First-principles data

r²SCAN+D3(BJ) predicts that a 2D slab of Sn3SSe5 [No. 8] (thickness of 4 layers) has a reciprocal of the direction-averaged inverse hole effective mass of 0.412 m0.
PET-MAD-S 1.6 (machine-learned potential) gives a C substitutional on B (C_B) in B27-TiB (1 in every 16 substituted) a ΔE_sub of 0.14 eV.
SevenNet-0 (machine-learned potential) predicts that NbTaLi8K2O10 [No. 1] has a cell volume per atom of 11.4 Å3/atom.
PBE+rVV10L gives ordered W0.5Mo0.5N [No. 156] an average DOS within approximately ±0.4 eV of the Fermi level of 0.690 states/eV per atom.
DFT (PBE) gives FeB-type TiSi [No. 62] a formation energy per atom of -0.77 eV/atom. Experiment gives TiSi (Pnma) a formation enthalpy of -39.2 kcal/mol (298 K).
DFT (PBEsol) gives Sc substituting for Ca (site 1 of 2) in Ca3MnO4 [C2/m] (under +0.5% of biaxial strain in the (010) plane ({110} on the underlying cubic axes), 8.33% Sc) a theoretical widest DOS gap near the Fermi level EF of 0.787 eV and a theoretical E_gap (HOMO-LUMO) of 0.000 eV.
DFT (r2SCAN) gives the (11-20) surface of HfTaC2 [R-3m] (9.6 Å film) a γ_surf of 3.72 J m-2.
DFT (PBE) predicts that the wurtzite InSb (11-20) surface (6.9 Å slab) has an electron affinity (EA) of 4.10 eV. In the lab, InSb (phase not stated) shows an electron affinity of 4.59 eV (77 K).
DFT (r2SCAN) gives Ti2CGe MAX phase [P63/mmc] an average DOS within approximately ±0.4 eV of the Fermi level of 0.400 states/eV per atom.
DFT (PBE) gives the Hf2S (10-10) surface [No. 194] (8.8 Å slab) an average DOS within approximately ±0.2 eV of the Fermi level of 0.901 states/eV per atom.
DFT (PBE) predicts that Sr substituting for Sc in Y3ScCu4 [Im-3m] (1 in 4) has an a-axis lattice constant of 6.917 angstrom, an average bond length at the dopant site (8 nearest neighbors) of 3.216 angstrom and a relative variation of the volume per atom of 2.481 %.
PBE+D3(BJ) gives the LiGaGe-type ZnLiSb (10-10) surface (15.5 Å slab) an electron affinity (EA) of 3.90 eV.